Calculated properties

Calculations on a neutral Ta-site vacancy (VTa) in TaMo7 (P4/mmm) (32-atom host supercell) with r2SCAN yield an electronic density of states near the Fermi level (within about 0.4 eV) of 0.578 states/eV per atom.